Computed values

MgHf3N4 (Pm-3m), element: N by r2SCAN, initial state alone → average nitrogen 1s XPS binding energy (initial-state estimate) 396.99 eV, maximum N 1s BE difference between sites (initial-state estimate) 0.72 eV